Simulation summary

| Crystal | Space group | Case | Functional | Remark | Result |
|---|---|---|---|---|---|
| WNi<sub>3</sub> | #223 | - | GGA-PBEsol | - | density of electronic states g(E) within roughly 0.4 eV on either side of the Fermi level 0.409 states/eV per atom; G<sub>VRH</sub> 55.94 GPa; Young's modulus E in the Hill approximation 157.0 GPa; C11 503.3 GPa; C12 153.9 GPa; C44 19.52 GPa |
| BaNb5O8 | P4/m | - | HSE12s | - | density of electronic states g(E) within roughly 0.4 eV on either side of the Fermi level 0.132 states/eV per atom |
| TiMo<sub>3</sub>Si<sub>2</sub>C<sub>6</sub> | #156 | - | HSE | - | density of electronic states g(E) within roughly 0.4 eV on either side of the Fermi level 0.303 states/eV per atom |
| Sr3MgAg8 | Cm | - | OFR2 | - | density of electronic states g(E) within roughly 0.4 eV on either side of the Fermi level 0.502 states/eV per atom |
| Mo<sub>3</sub>MnGa<sub>2</sub>C<sub>2</sub> | #156 | neutral N at an interstitial site, 32-atom cell | HISS | - | density of electronic states g(E) within roughly 0.4 eV on either side of the Fermi level 0.324 states/eV per atom; spin polarization near the Fermi level 2.12 %; total spin magnetic moment of the cell 10.75 μ_B; largest local spin magnetic moment μ<sub>spin</sub> 3.650 μ_B |
| half-Heusler HoPdBi | - | - | HSE | - | density of electronic states g(E) within roughly 0.4 eV on either side of the Fermi level 1.431 states/eV per atom; spin polarization near the Fermi level -72.44 %; largest local spin magnetic moment μ<sub>spin</sub> 3.444 μ_B |
| TiNbWAl<sub>9</sub> | #8 | Hf at the Nb position, 1 in 5 | HSE | - | density of electronic states g(E) within roughly 0.4 eV on either side of the Fermi level 0.164 states/eV per atom |
| CaYSc<sub>2</sub>Se<sub>4</sub> | #10 | Zr at the Ca position, 1 in 4 | GGA-PBEsol | - | density of electronic states g(E) within roughly 0.4 eV on either side of the Fermi level 0.509 states/eV per atom |
| Mg<sub>2</sub>ZrFeRh<sub>4</sub> | #123 | Li at the Mg position (site 1 of 2), 1 in 8 | r²SCAN | - | density of electronic states g(E) within roughly 0.4 eV on either side of the Fermi level 0.325 states/eV per atom; spin polarization near the Fermi level -1.17 %; total spin magnetic moment of the cell 17.05 μ_B; largest local spin magnetic moment μ<sub>spin</sub> 3.482 μ_B |
| Co<sub>2</sub>AuSi<sub>4</sub> | #166 | Ag at the Au position, 1 in 4 | HISS | - | density of electronic states g(E) within roughly 0.4 eV on either side of the Fermi level 0.279 states/eV per atom |
| Hf<sub>6</sub>FeTe<sub>2</sub> | #157 | Cl at the Te position, 1 in 6 | GGA-PBEsol | - | density of electronic states g(E) within roughly 0.4 eV on either side of the Fermi level 0.730 states/eV per atom |
| Mo3Al2C | P4132 | - | r²SCAN | - | density of electronic states g(E) within roughly 0.4 eV on either side of the Fermi level 0.629 states/eV per atom |
| Y<sub>6</sub>CSe<sub>3</sub>S<sub>2</sub> | #12 | - | OFR2 | - | density of electronic states g(E) within roughly 0.4 eV on either side of the Fermi level 0.359 states/eV per atom |
| Fe<sub>2</sub>O<sub>3</sub> | #167 | Al at the Fe position, 1 in 16 | GGA-PBEsol | - | density of electronic states g(E) within roughly 0.4 eV on either side of the Fermi level 0.693 states/eV per atom; spin polarization near the Fermi level -79.52 %; total spin magnetic moment of the cell 15 μ_B; largest local spin magnetic moment μ<sub>spin</sub> 0.960 μ_B |
| LaCo3CuC | P6/mmm | - | r²SCAN+SOC | - | density of electronic states g(E) within roughly 0.4 eV on either side of the Fermi level 0.713 states/eV per atom |
| W<sub>3</sub>Pt | #223 | - | BEEF-vdW | - | density of electronic states g(E) within roughly 0.4 eV on either side of the Fermi level 0.926 states/eV per atom |
| Sc<sub>2</sub>PtPd | #123 | - | r²SCAN+rVV10 | - | density of electronic states g(E) within roughly 0.4 eV on either side of the Fermi level 0.597 states/eV per atom |
| Ba<sub>3</sub>Pt<sub>7</sub>B<sub>2</sub> | #12 | - | GGA-PBEsol | - | density of electronic states g(E) within roughly 0.4 eV on either side of the Fermi level 0.281 states/eV per atom |
| Ag<sub>2</sub>Al | #129 | - | LDA | doubtful | density of electronic states g(E) within roughly 0.4 eV on either side of the Fermi level 0.364 states/eV per atom |
| Co<sub>6</sub>ZrSi<sub>4</sub> | #187 | neutral Si vacancy (9-fold site), 33-atom cell | LDA | - | density of electronic states g(E) within roughly 0.4 eV on either side of the Fermi level 0.895 states/eV per atom |
| Zr<sub>3</sub>S<sub>3</sub>Se<sub>2</sub>Te | #156 | Sb at the Zr position (next to 6 S), 1 in 12 | TM | - | density of electronic states g(E) within roughly 0.4 eV on either side of the Fermi level 0.152 states/eV per atom |
| MgLa2Ge2 | P4/mbm | - | MS2 | - | density of electronic states g(E) within roughly 0.4 eV on either side of the Fermi level 0.376 states/eV per atom |
| Mg<sub>2</sub>PdBi | #123 | neutral Pd-on-Bi antisite defect, 32-atom cell | r²SCAN | - | density of electronic states g(E) within roughly 0.4 eV on either side of the Fermi level 0.326 states/eV per atom |
| Nb<sub>6</sub>NiAu | #200 | neutral Au vacancy, 32-atom cell | GAM | - | density of electronic states g(E) within roughly 0.4 eV on either side of the Fermi level 1.212 states/eV per atom |